[r2SCAN+U] EuHgSn (P63mc): ΘCW = -12 K
[r²SCAN] WMn4Ru (F-43m): ΘCW = -1760 K